According to r2SCAN meta-GGA, MgZn₂Al₆ [C2/m, no. 12] has a CIE 1976 lightness of 95, an a* value of -1, a b* value of -1 and a C* of 2. According to r2SCAN meta-GGA, Sr₂ZnPtO₆ [C2/m, no. 12] has a V_zz at the Sr nucleus of -2.97 ×10²¹ V/m², an electric field gradient asymmetry η at the strontium nucleus of 0.63, a magnitude of the Sr quadrupole coupling constant of 21.9 MHz, a position of the highest-frequency peak in the strontium NQR spectrum of 3.53 MHz, a V_zz at the Zn nucleus of -0.72 ×10²¹ V/m² and an electric field gradient asymmetry η at the zinc nucleus of 0.85. At the HSE06 hybrid DFT level, Ba₂Bi₂O₅ [P4/mmm, no. 123] shows a bandgap calculated with spin–orbit coupling (SOC) of 0.00 eV. According to r2SCAN shifted to the HSE06 gap, Ca₃TeO₆ [R3̄, no. 148] has a refractive index perpendicular to the c axis at 589 nm of 1.83 and a RI at 589 nm (along c) of 1.82.